DFT results

rhombohedral SrNiF6 (11-20)/tetragonal Ba3In2O6 (001) heterojunction by r2SCAN+rVV10 with HSE06 band edges => valence offset (film less substrate) -2.87 eV, conduction offset (film less substrate) -1.15 eV